Simulation summary

[DFT-r2SCAN] NbNi2Ir in Pmmn: DOS at EF with SOC = 0.41 per eV per atom, cohesive energy per atom with spin-orbit coupling (SOC) = 5.88 eV per atom
[DFT-r2SCAN] La2Pt4ZnSn3 in P-4m2: DOS at EF with SOC = 0.52 per eV per atom
[DFT-r2SCAN] CsCl-type OsSi: DOS at EF with SOC = 0.12 per eV per atom, cohesive energy per atom with spin-orbit coupling (SOC) = 6.54 eV per atom
[DFT-r2SCAN] Ag2Au8In in C2/m: DOS at EF with SOC = 0.27 per eV per atom
[DFT-r2SCAN] TiRhAu in Cmcm: DOS at EF with SOC = 0.58 per eV per atom
[DFT-r2SCAN] BaPt2SnSb in P21/m: DOS at EF with SOC = 0.42 per eV per atom
[r2SCAN+rVV10] La4RhPtTe2 in P2/m: DOS at EF with SOC = 0.59 per eV per atom
[DFT-r2SCAN] CrAu3 in I4/mmm: DOS at EF with SOC = 0.20 per eV per atom
[DFT-r2SCAN] Ir3AuZn4 in I4/mmm: DOS at EF with SOC = 0.38 per eV per atom
[DFT-r2SCAN] HfCuGaAl in Pmmm: DOS at EF with SOC = 0.30 per eV per atom
[r2SCAN+rVV10] Cs2TeI in Cmcm: DOS at EF with SOC = 0.08 per eV per atom
[DFT-r2SCAN] PdPtAgGa in P4mm: DOS at EF with SOC = 0.27 per eV per atom